Computed values

Task: estimate the ωB97M-V//ωB97X-D3(BJ) result for the gas-phase dissociative electron attachment e⁻ + GeEtCl3 → GeCl3⁻ + C2H5 (remark: not checked against measurements).
Answer: thermochemical threshold energy at 0 K -0.64 eV